Calculated properties

Task: estimate the DFT-LDA result for a 4-layer stack of H-MoTe2 in AbA BcB CaC AbA stacking (sites lettered from the bottom, anions in capitals, doped by two symmetric gates, carriers at 300 K, atoms held fixed) (remark: not checked against measurements).
Answer: proportion of carriers residing in layer 3 from the bottom for a total sheet electron density of 1×10¹³ cm⁻² 0.21, proportion of carriers residing in layer 4 from the bottom for a total sheet electron density of 1×10¹³ cm⁻² 0.06, proportion of carriers residing in layer 1 from the bottom for a total sheet electron density of 3×10¹³ cm⁻² 0.33, proportion of carriers residing in layer 2 from the bottom for a total sheet electron density of 3×10¹³ cm⁻² 0.34, proportion of carriers residing in layer 3 from the bottom for a total sheet electron density of 3×10¹³ cm⁻² 0.23 and proportion of carriers residing in layer 4 from the bottom for a total sheet electron density of 3×10¹³ cm⁻² 0.10